[CCSD(T)//ωB97X-D3(BJ)] gaseous Fe(CO)3(PH3), name: tricarbonyl(phosphine)iron (remark: not checked against measurements; a ground state's spin is unsure; spin-contaminated): vertical ionization energy = 7.45 eV, adiabatic ionization energy = 6.86 eV, vertical electron affinity = 1.03 eV, adiabatic electron affinity = 1.83 eV
[B2GP-PLYP-D3(BJ)//ωB97X-D3(BJ)] gaseous Fe(dmbd)(CO)3, name: tricarbonyl(2,3-dimethylbutadiene)iron (remark: not checked against measurements; the double hybrid and the other functionals disagree): vertical ionization energy = 8.64 eV, adiabatic ionization energy = 8.16 eV
[r2SCAN-D4//ωB97X-D3(BJ)] gaseous Nb(iPr)F4, name: tetrafluoro(isopropyl)niobium (remark: not checked against measurements): vertical ionization energy = 9.83 eV, adiabatic ionization energy = 8.70 eV, vertical electron affinity = 0.74 eV, adiabatic electron affinity = 1.32 eV, anion vertical detachment energy = 1.76 eV
[ωB97M-V//ωB97X-D3(BJ)] gaseous CoH(iPr-amd), name: (N,N'-diisopropylacetamidinato)hydridocobalt (remark: not checked against measurements; not a one-electron transition, so may not be a spectrum's first strong band): vertical ionization energy = 7.50 eV
[CCSD(T)//ωB97X-D3(BJ)] gaseous SnMe3(OSiH3), name: trimethyl(siloxo)tin (remark: not checked against measurements): vertical ionization energy = 9.87 eV, adiabatic ionization energy = 9.00 eV
[ωB97M-V//ωB97X-D3(BJ)] gaseous Cr(CO)5(CNMe), name: pentacarbonyl(methyl isocyanide)chromium (remark: the double hybrid and the other functionals disagree): vertical ionization energy = 7.37 eV
[ωB97M-V//ωB97X-D3(BJ)] gaseous PMe2(OiPr), name: isopropoxydimethylphosphine (remark: not checked against measurements): vertical ionization energy = 8.48 eV, adiabatic ionization energy = 7.57 eV
[CCSD(T)//ωB97X-D3(BJ)] gaseous BCl2(dmp), name: dichloro(3-dimethylaminopropyl)borane (remark: not checked against measurements): vertical ionization energy = 9.81 eV, adiabatic ionization energy = 8.86 eV